First-principles data

Task: estimate the rev-vdW-DF2 result for CH3CNC/Ru(0001).
Answer: shortest bond from adsorbate C to surface Ru 1.99 Å, shortest bond from adsorbate N to surface Ru 2.21 Å, longest C-N bond length within the adsorbate 1.39 Å, C-C bond length within the adsorbate 1.51 Å and longest C-H bond length within the adsorbate 1.12 Å